Computed values

Q: What does PBEsol give for a Li dopant on a Si site (Li_Si) in A15 Mo3Si in No. 223 (1/8 substitution) (remark: doubtful)?
A: The substitutional energy is 2.1 eV.